formula	space group	case	functional	result
ordered Ba<sub>0.5</sub>Ca<sub>0.5</sub>ZrO<sub>3</sub>	Imm2	shear strain of +3% between the [001] and [010] directions	rigid-ion Morse (force field)	energy relative to the unstrained cell 2.927 meV/atom; shear stress 2.228 GPa
GaAlNP	P3m1	-2% equibiaxial strain in (0001)	PET-OMAD-S+D3(BJ) (machine-learned potential)	energy relative to the unstrained cell 8.589 meV/atom; mean in-plane stress, positive in tension -4.961 GPa
Sc<sub>8</sub>P<sub>3</sub>I<sub>3</sub>	C2/m	uniaxially strained by -0.5% along [001]	SevenNet-0 (machine-learned potential)	energy relative to the unstrained cell 0.089 meV/atom; uniaxial stress, positive in tension -0.273 GPa
Ti2W5	Fmmm	+1.5% uniaxial strain along [001]	EAM (force field)	energy relative to the unstrained cell 3.463 meV/atom; uniaxial stress, positive in tension 4.522 GPa